Ga3AlN2P2 in Cm, -0.75% uniaxial strain along [010] by r²SCAN → average volume per atom 15.2 Å^3/atom
MgPd2Zn in Fm-3m by LDA → average volume per atom 14.0 Å^3/atom
BaGeAs2O8 in C2/m, no. 12, biaxially strained by +1% in the (001) plane by PBEsol → E_strain 1.524 meV/atom, mean in-plane stress (negative in compression) 1.729 GPa
In4GaAs3Sb2 in R3m, no. 160, biaxially strained by +1% in the (11-20) plane by r²SCAN → average volume per atom 30.4 Å^3/atom